Crystal  Space group  Case  Theory  E_vac − EF [eV]
TaRu2  Pnma  (101) surface  r²SCAN+rVV10  4.49
double perovskite CaO6ReSr2  -  (010)-oriented surface  r2SCAN meta-GGA  3.19
BCo5Si2  I4/mcm  (101)-oriented surface  r2SCAN meta-GGA  4.58
Al3Ir  P6_3/mmc  (11-20)-oriented surface  r2SCAN meta-GGA  4.64
MnFeGa2  I4/mmm  (112) surface  r2SCAN meta-GGA  4.57
BaAu3Cd2  Pnma  (101) surface  r2SCAN meta-GGA  3.05
BrCrTe  Pmmn  (001)-oriented surface  r²SCAN+rVV10  5.83
InN3Ti4  P6_3/mmc  (0001)-oriented surface  r2SCAN meta-GGA  4.48
In3O4  Fd-3m  (311)-oriented surface  r2SCAN meta-GGA  4.24
Cu4Sc3Si4  Immm  (114)-oriented surface  DFT (PBEsol)  4.28
Ge3V5  I4/mcm  (001)-oriented surface  r2SCAN meta-GGA  4.01
Ga2OSc4  I4/mmm  (001)-oriented surface  r2SCAN meta-GGA  3.37